Calculated properties

According to B2GP-PLYP-D3(BJ)//ωB97X-D3(BJ), the electron-impact fragmentation of ZnCl(OSiH3) gas into the cation Zn(OSiH3)⁺ and the atomic anion Cl⁻ (remark: not checked against measurements) has a thermochemical threshold E_th(0 K) of 9.59 eV.
According to rev-vdW-DF2 with HSE06 band edges, Ba on the C site in 3C-SiC (F-43m) (chemical potentials referenced to the elemental phases) (remark: not converged with the cell's size; an unsure finite-size correction; not checked against measurements) has a defect formation enthalpy with the Fermi energy at midgap of 10.51 eV and a thermodynamically stable charge state at E_F = E_VBM + E_g/2 of 3 e.
At the r2SCAN-D4/SMD//B3LYP-D4 level, the aqueous cleavage of the Ga-O bond of Ga(OH)2(H2O)-OSi(OH)3 (a cluster model of a silicate of Ga) by water (neat H₂O, hydrolytic route, 3 added explicit H₂O) (remark: this method missed its lab check; no saddle was found, so a constrained structure stands in for it; includes the metal's uptake of water; the metal may hold too few waters; forms with a further bridge, which can be much lower, were left out) shows a free energy change from the separate reactants to the Ga-O bond-breaking transition state at 25 °C of 5.3 kJ mol⁻¹.
According to rev-vdW-DF2//r2SCAN+rVV10, the etch step CF3I(g) → CF2 (on 1 N) + F (on 1 Si) + I (on 1 Si) (CF3I breaking its C-I bond) on clean (0001) face of beta-Si3N4 (1.50 nm² surface cell) (remark: not checked against measurements; the surface is metastable, as it has a lower form) has a pre-reaction adsorption energy (negative = favorable) of -1.20 eV and a product energy minus the sum of the isolated reactant energies of -4.73 eV.
According to harmonic transition-state theory on rev-vdW-DF2, the reaction Ru(CH3)F4* + H* → RuF4* + CH4* on Ru(0001) (remark: this method missed its lab check on barriers) has a 200 °C forward rate constant per site at unit coverages, log10(k/s⁻¹) of -2.2, a 300 °C forward rate constant per site at unit coverages, log10(k/s⁻¹) of 0.6, a 400 °C forward rate constant per site at unit coverages, log10(k/s⁻¹) of 2.5 and a log10 of the site-normalized backward rate constant in s⁻¹ at unit coverages, 300 °C of -1.2.
According to HSE06 on r2SCAN geometries, a Ga atom (with a share of the trapped electrons; neighbours O at 1.81, 1.88 and 1.89 Å; nearest metal In at 2.58 Å; 2.74 Å from the defect) at interstitial H (charge -1; as a hydroxyl; nearest metals Ga at 2.6 Å, Ga at 2.6 Å, Ga at 2.7 Å, Ga at 2.8 Å and Ga at 2.8 Å) in amorphous indium gallium oxide with an atomic In:Ga ratio of 1:5 (remark: such values missed their lab check; a learned potential made the glass; metals trap two of the electrons, and in HSE06 such forms are almost never as stable as charge +1; includes a lasting rearrangement of the glass) has a ⁷¹Ga NMR quadrupolar coupling parameter C_Q of -23.4 MHz and an EFG tensor asymmetry of 0.59.
According to LAK on r2SCAN geometries, a Zn atom (bonded to 4 O; to 3 O without the defect; 2.94 Å from the defect) at interstitial H (charge -1; as H on metal; nearest metals In at 1.8 Å, In at 2.1 Å, Zn at 2.9 Å, In at 3.4 Å and In at 3.5 Å) in reduced-density amorphous InGaZnO4 (ρ = 5.53 g cm⁻³) (remark: such values missed their lab check; a learned potential made the glass; usually not the lowest form at this charge; the sign means little, as η is near 1) has a ⁶⁷Zn quadrupole coupling C_Q (eQV_zz/h) of 45.1 MHz.
At the r2SCAN-D4/SMD//B3LYP-D4 with 12 explicit outer waters level, the aqueous equilibrium [Zr(OH)2(H2O)6]²⁺ + NH2OH ⇌ [Zr(NH2O)(OH)(H2O)5]²⁺ + 2 H2O (ligand, in any protonation state: hydroxylamine) (remark: not checked against measurements, and ωB97M-V/SMD's mean absolute error on binding constants is 1.8 log units) shows a decadic logarithm of K_eq at 25 °C of 7.2.
At the DD-PBE0 on HSE06 geometries level, B on Si's site in HfSiO4 (I41/amd) (charge 0, spin 1/2, about Cs symmetry, nucleus: Si with 4 O at 1.62 to 1.63 Å, 3.2 Å from the atom with the most spin) shows a site spin magnetisation (Voronoi-cell integration) of 0.000 electrons.
At the r2SCAN+rVV10//rev-vdW-DF2 level, Si-terminated IrSi(011) slab (axes b < a < c) carrying adsorbed SiHF (remark: the same calculation in rev-vdW-DF2 missed its lab check) shows a ΔE_form with HF, SiH4 and H2 gases as the energy reference of -2.88 eV.
According to DFT (r2SCAN), an extra Mo atom in amorphous Ta36Si14N50 (relaxed from the largest voids, mean over sites) (remark: a learned potential made the glass) has an atoms-in-molecules (AIM) charge on Mo in its relaxed site of 0.78 e, a V_Bader(Mo) at the energy minimum of 14.9 Å^3, a magnetic moment of Mo at its equilibrium site of 0.1 Bohr magnetons and a distance from Mo to its nearest neighbor at rest of 2.11 Å.
At the ωB97M-V//ωB97X-D3(BJ) level, gaseous Ni(OH)(acac) (name: (acetylacetonato)(hydroxo)nickel) shows a Ni 3d contribution to the orbital occupied by the extra electron at the optimized anion geometry of 78 %, a Ni 4s contribution to the orbital occupied by the extra electron at the optimized anion geometry of 18 % and a root-mean-square orbital radius r_rms of the excess electron (relaxed anion) of 1.1 Å.
At the DD-PBE0 level, O_i in a-Ga-Zn-O (Ga:Zn = 5:1) (at a site where it rests at charge 0 as a peroxide ion, with O bonded to Ga at 1.90 Å, and O bonded to Ga at 1.92 Å, Ga at 2.01 Å) (remark: a learned potential made the glass; not checked against measurements, and a related check on crystals missed; one site in one model) shows a (2-/0) charge transition level below the CBM of 2.15 eV and a (2-/0) charge transition level above the VBM of 2.51 eV.
According to r2SCAN+rVV10 on rescaled PBEsol geometries, the close-packed A-step edge (square microfacet) on the (111) face of NiSi2 (fluorite structure, unreconstructed, full Si-Ni-Si trilayer termination, single-layer step on vicinal (223), terrace width 15.4 Å, second most stable edge in PBEsol at midpoint chemical potentials, lowest-coordinated edge atom 5-fold Si, 1 excess Si per period relative to bulk and terraces) (remark: this method missed its lab check) has a step formation energy per period at chemical potentials midway between the elemental limits of 1077 meV, a step energy per unit length at chemical potentials midway between the pure-element limits of 283.4 meV/Å, a formation energy per step period at the chemical potential of elemental nickel of 1349 meV and a formation energy per step period at the chemical potential of elemental silicon of 806 meV.
According to collision theory for hard spheres 5 Å across, the ligand-exchange pathway from IrCl(CO)3 + BH3 to IrH(CO)3 + BH2Cl in the gas phase (remark: not checked against measurements; no saddle was found, and the real rate may be far lower) has a log10 of an upper bound on the high-pressure-limit rate coefficient in cm³ molecule⁻¹ s⁻¹ at 100 °C of -9.2, a log10 of an upper bound on the high-pressure-limit rate coefficient in cm³ molecule⁻¹ s⁻¹ at 200 °C of -9.2, a log10 of an upper bound on the high-pressure-limit rate coefficient in cm³ molecule⁻¹ s⁻¹ at 300 °C of -9.1 and a log10 of an upper bound on the high-pressure-limit rate coefficient in cm³ molecule⁻¹ s⁻¹ at 400 °C of -9.1.
At the HSE06 on r2SCAN+rVV10 geometries level, a free-standing HfO2 slab (parent phase: monoclinic P21/c, orientation: (001), cation layers: 6) (4 H2O adsorbed on each surface per 26 Å² cell) (remark: not checked against measurements; some molecules are loosely bound and turn easily; sensitive to the arrangement of H) shows a magnitude of the vacuum-level step across the film of 0.01 eV and a change in ionization potential relative to the bare film (from the bulk VBM, averaged over both surfaces) of -1.03 eV.
According to optB88-vdW//rev-vdW-DF2, H2* dissociation to 2 H* on Mo(321) pre-covered with 10.8 O atoms/nm² (surface cell area 1.11 nm²) (remark: the same calculation in rev-vdW-DF2 missed its lab check on clean surfaces' barriers) has a reverse reaction barrier with respect to separately adsorbed products of 1.30 eV, a saddle-point energy with respect to the gaseous reactant of -0.27 eV and a ΔE_a,app (covered − clean), with gas-phase reference states of 0.08 eV.
According to PBEsol (partly with r2SCAN force constants) + T-matrix and Boltzmann transport, O on the N site in AlN (+1 charge state, excluding phonon scattering by free carriers, isotropic average) (remark: the same calculation in r2SCAN missed its lab check on dopants that give free carriers; the defect's scattering is probably a little low) has a defect density required to reduce the lattice thermal conductivity by 10% at 300 K of 7e+19 cm^-3.
At the ωB97M-V/SMD//B3LYP-D4 level, the first transition state in the aqueous oxidation of the Si-Si bond of Si(GeH3)2(OH)-SiH3 (a cluster model of SiGe) by HO2⁻ (3 further explicit waters, etchant at 1 mol/L, multistep oxidation; at this point: Si-O forms) shows a Wiberg index of the scissile Si–Si bond to the leaving group of 0.94, an IAO charge on the central Si atom of 0.67 e, an IAO partial charge of the leaving silicon atom of 0.36 e and a Si-O WBO (bond being formed) of 0.17.
At the ωB97X-D3(BJ) level, the transition state for the gas-phase protolysis reaction SiBr4 + HCl → SiBr3Cl + HBr (via the spin-singlet route) shows an imaginary-mode wavenumber (magnitude) of 416 cm⁻¹ and a q_Hirshfeld (first reactant fragment) of -0.17 e.
At the DFT (r2SCAN) level, B on the O site in cubic Y2O3 (Ia-3) shows a number of unpaired electrons in the -2 charge state of 1, a number of unpaired electrons in the -3 charge state of 0.0, a local magnetic moment on the B atom in charge state +4, within its PAW sphere of 0.00 Bohr magnetons, a local magnetic moment on the B atom in charge state +2, within its PAW sphere of 0.03 Bohr magnetons, a local magnetic moment on the B atom in charge state 0, within its PAW sphere of 0.22 Bohr magnetons and a local magnetic moment on the B atom in charge state -2, within its PAW sphere of 0.30 Bohr magnetons.
At the r2SCAN+rVV10 level, a cluster of 4 Nb atoms on a WSe2 monolayer (non-reacted adsorption configuration) (remark: this method missed its lab check) shows an energy of the heaped or upright form less the flat-lying form of -0.18 eV.
According to DFT-PBEsol, Si-substituted rutile TiO2 (1 Si_Ti per 16-f.u. cell) (stress-free, space group Fmm2, the ideal rutile cell's axes a ≤ b) (remark: not checked against measurements) has a lattice parameter along the a axis of 4.569 Å, a b-axis lattice constant of 4.569 Å, a cell length c of 2.927 Å, a cell volume divided by the number of formula units of 30.56 Å^3 and a maximum deviation of the cell angles from 90° of 0.1 degrees.
At the scalar-relativistic MP2 level, a free pair of neutral lithium and iron atoms (lowest state found, referenced to the free atoms) (remark: not checked against measurements) shows a pair potential V(r) at r = 0.3 Å of 704.5 eV, a pair potential V(r) at r = 0.35 Å of 475.8 eV, a pair potential V(r) at r = 0.4 Å of 333.5 eV, a pair potential V(r) at r = 0.45 Å of 241.7 eV, a pair potential V(r) at r = 0.5 Å of 180.0 eV and a pair potential V(r) at r = 0.6 Å of 104.7 eV.
According to ωB97X-D3(BJ), the transition state for the gas-phase protolysis reaction TaCl5 + N2H4 → Ta(NH2NH)Cl4 + HCl (S = 0 pathway, step 2 of 2) has a Ta-Cl internuclear distance for the bond broken in going from reactants to products of 4.31 Å, a Mayer bond index of the Ta-Cl bond that the reaction cleaves of 0.04, a H-N internuclear distance for the bond broken in going from reactants to products of 1.18 Å, a Mayer bond index of the H-N bond that the reaction cleaves of 0.57, a distance between the Ta and N atoms that become bonded in the reaction of 2.13 Å and a MBO of the Ta–N bond that forms in the reaction of 1.23.
According to r2SCAN-D4//ωB97X-D3(BJ), the gas-phase dissociative electron attachment e⁻ + InMe2(CF3) → InMe(CF3)⁻ + CH3 (remark: not checked against measurements) has a thermochemical threshold E_th(0 K) of 0.46 eV.
At the B3LYP-D4/C-PCM level, the first transition state in the aqueous cleavage of the Si-C bond of Si(OH)3-CH2NH2 (a cluster model of a low-k film, as made or after a plasma) by water (3 further explicit waters, in pure water, associative path; at this point: Si-O forms) shows a d(Si–C) for the bond to the leaving group of 1.893 Å, an abs(ν_imag) of 185 cm⁻¹, a length of the forming Si–O bond of 2.369 Å and an entering group–reaction centre–leaving group angle of 82 degrees.
At the CCSD(T)//PBE0-D3(BJ) level, the gas-phase reaction Nb(NMe2)5 → NbH(NMe2)4 + MeN=CH2 (remark: not checked against measurements; the saddle lies below the separated products) shows a ΔH^‡(298 K), single step of 146.4 kJ mol⁻¹.
According to rev-vdW-DF2, the SiH2N(C(CH3)(NCH3))(CH3) fragment on the CoSi2(111) surface terminated by Si has a shortest adsorbate-to-substrate N–Si bond distance of 1.89 Å, a shortest adsorbate-to-substrate Si–Co bond distance of 2.27 Å, a shortest Si_ads–Si_surf distance of 2.76 Å, a max. C-N bond length (adsorbate) of 1.46 Å, a C-C bond length of the adsorbed species of 1.50 Å and a N–Si bond length in the adsorbate of 1.86 Å.
At the PBEsol on rescaled r2SCAN geometries level, a suspended (110)-oriented film, 0.63 nm in thickness, of cubic RhAl (Pm-3m) (thickness of 3 atomic planes) shows a density of states at the Fermi level of 0.490 states/(eV atom).
At the rev-vdW-DF2//r2SCAN+rVV10 level, the etch step (*O)2SiF2 + HF(g) + HF(g) → (*O)SiF3 + *OH + HF(g) (HF breaking the Si-O back bond, with a second HF as the proton's relay) on OH-covered SiO2 (0001) surface (α-quartz model) with 9.7 silanediol-type hydroxyls per nm², counted as OH (1.44 nm² surface cell) (remark: r2SCAN+rVV10 missed its lab check on barriers; a higher saddle may lie on the way; the saddle covers only a later part of the step) shows an E_a from the adsorbed state of 1.47 eV and a relative energy of the transition state, with the separated reactants as zero of 0.35 eV.
At the ωB97M-V//ωB97X-D3(BJ) level, the gas-phase ion-pair formation e⁻ + WCl5(SMe2) → WCl4(SMe2)⁺ + Cl⁻ + e⁻ (remark: not checked against measurements) shows a thermochemical threshold E_th(0 K) of 6.57 eV.